{"compound": "orthorhombic C18H10N2SSe", "space_group": "Pmn21", "method": "HSE", "calculated direct gap E_g^dir [eV]": 2.93, "calculated band gap including spin-orbit coupling [eV]": 2.90}
{"compound": "orthorhombic Tb3Ga5", "space_group": "Pnma", "method": "r²SCAN", "intraband plasma frequency [eV]": 2.22, "rms band velocity at the Fermi level [×10⁵ m/s]": 2.96, "bulk resistivity × electron mean free path [×10⁻¹⁶ Ω m²]": 32.5, "smallest principal plasma frequency [eV]": 1.98, "max. plasma freq. [eV]": 2.50, "resistivity–mean free path product along the best axis [×10⁻¹⁶ Ω m²]": 26.3}
{"compound": "tetragonal CrCo5P", "space_group": "P4/mmm", "method": "r²SCAN", "intraband plasma frequency [eV]": 3.28, "rms band velocity at the Fermi level [×10⁵ m/s]": 2.49, "bulk resistivity × electron mean free path [×10⁻¹⁶ Ω m²]": 13.2, "smallest principal plasma frequency [eV]": 2.98, "max. plasma freq. [eV]": 3.42, "resistivity–mean free path product along the best axis [×10⁻¹⁶ Ω m²]": 11.5}
{"compound": "hexagonal Mg4PdPtSi2", "space_group": "P-6m2", "method": "r²SCAN", "Re(ε) at 633 nm": 7.0, "imaginary dielectric function ε_2(633 nm)": 20}
{"compound": "monoclinic Rb2Y2USe6", "space_group": "C2/m", "method": "r2SCAN+rVV10", "U-site μ_spin magnitude (incl. SOC) [μB]": 1.86}
{"compound": "PtAl2", "space_group": "Pnma", "method": "r²SCAN", "interband contribution to ε_2 at 0.5 eV": 66, "interband contribution to ε_2 at 0.75 eV": 35, "interband contribution to ε_2 at 1 eV": 20, "interband contribution to ε_2 at 1.25 eV": 17, "interband contribution to ε_2 at 1.5 eV": 14, "interband contribution to ε_2 at 2 eV": 14}
{"compound": "tetragonal InSn2Bi", "space_group": "P4/mmm", "method": "r2SCAN+rVV10", "R(450 nm) [%]": 79, "R(550 nm) [%]": 79, "R(633 nm) [%]": 80, "R(650 nm) [%]": 81}
{"compound": "monoclinic CaSc4Se5", "space_group": "C2/m", "method": "r²SCAN", "R(450 nm) [%]": 9, "R(550 nm) [%]": 22, "R(633 nm) [%]": 50, "R(650 nm) [%]": 54}